DFT results

TmNiGa (Pnma); DFT (r2SCAN); ħω_p 3.56 eV; square root of the mean-square Fermi velocity 3.94 ×10⁵ m/s; λ × ρ0 16.2 ×10⁻¹⁶ Ω m²; ωp,min 2.69 eV; ωp,max 4.14 eV; ρλ product along the best axis 12.3 ×10⁻¹⁶ Ω m²
In2 La5 Sn1 (I4/mcm); DFT (r2SCAN); net spin moment μS from a spin-orbit calculation 0.36 μB per formula unit
Au1 Ba2 P3 (P2₁/c); r2SCAN+rVV10; Ba 5p PDOS per atom integrated over occupied states 6.0; centre of gravity of the occupied Ba 5p states with respect to the top of the valence band -13.66 eV; Au 5d PDOS per atom integrated over occupied states 9.6; centre of gravity of the occupied Au 5d states with respect to the top of the valence band -5.19 eV; P 3p PDOS per atom integrated over occupied states 4.1; centre of gravity of the occupied P 3p states with respect to the top of the valence band -3.33 eV
K6Mn3Br14 (P3); hybrid DFT (HSE06); calculated Eg^dir 0.70 eV
Al2 Y3 Zn9 (Immm); DFT (r2SCAN); elastic stiffness C11 173 GPa; elastic stiffness C12 66.7 GPa; elastic stiffness C13 30.6 GPa; elastic stiffness C22 105 GPa; elastic stiffness C23 65.7 GPa; elastic stiffness C33 162 GPa
Cl8 Na2 Ti3 (C2/m); r2SCAN+U; opposite-spin valence band edge below the VBM 0.09 eV; energy of the other spin channel's band edge above the conduction band minimum 0.07 eV
Nb2 Ta2 Ti1 (C2/m); DFT (r2SCAN); G 40.0 GPa; Young's modulus 111 GPa; Poisson coefficient 0.39; density ρ 11.1 g/cm³; bulk modulus of elasticity 170 GPa; universal anisotropy index (5G_V/GR + KV/KR − 6) 0.16
Dy2 K3 O6 Y1 (C2/m); DFT (r2SCAN); cell volume per atom 16.0 Å3/atom
Ag6 Au6 Sr1 (Immm); DFT (r2SCAN); bare intraband plasma frequency ħω_p 5.67 eV; smallest principal value of unscreened ħω_p 5.43 eV; LSPR quality factor −ε′/ε″ (λ = 633 nm) 1.8; solar absorptivity of the opaque material 25 %; visible light transmittance of a 10 nm film 46 %; hyperbolic spectral bandwidth Δ(ħω) 0.00 eV
Ca3Mg2Ag (Cmmm); DFT (r2SCAN); absorptive part of the interband relative permittivity at 3 eV 5.2; absorptive part of the interband relative permittivity at 5 eV 2.2
Al4 Co1 Ir1 Y2 (Amm2); DFT (r2SCAN); hyperbolic spectral bandwidth Δ(ħω) 0.00 eV; average interband dielectric loss factor ε″ over the 800–2500 nm band 29
Pd6AgAu5 (Cmmm); DFT (r2SCAN); cell volume per atom 16.3 Å3/atom